Simulation summary

With r²SCAN, we obtain for Na2Li2Cu2Se3 (space group I4mm, no. 107) a clamped-ion permittivity ε_∞ computed with the r2SCAN functional of 5.68.